crystal & functional & remark & E$_{step}$ − E$_{terrace}$ (adatom at the lower step edge) [eV] \\
\hline
single hafnium adatom at the B-type step edge, with its triangular microfacet, on platinum (111) & r2SCAN+rVV10 & the adatom is metastable, as it's lower once it enters or rearranges the surface; the slab's magnetism may be an artefact & -1.258 \\